r²SCAN+rVV10 run on cubic-derived (Fm-3m) HfO2 (110) film with 8 layers of metal ions and vacuum on both sides, with 3 H2O taken up on each face per 36 Å² cell (remark: not checked against measurements; the film left that phase as it relaxed, and what it became depends on the search; some molecules are loosely bound and turn easily; sensitive to the arrangement of H) finished: (d_1,2 − d_bulk)/d_bulk for cation planes numbered from the face with higher E_vac = -9.1 %, (d_2,3 − d_bulk)/d_bulk for cation planes numbered from the face with higher E_vac = 13.9 %, (d_3,4 − d_bulk)/d_bulk for cation planes numbered from the face with higher E_vac = -9.5 %, (d_4,5 − d_bulk)/d_bulk for cation planes numbered from the face with higher E_vac = 14.0 %, (d_5,6 − d_bulk)/d_bulk for cation planes numbered from the face with higher E_vac = -9.2 %, (d_6,7 − d_bulk)/d_bulk for cation planes numbered from the face with higher E_vac = 13.2 %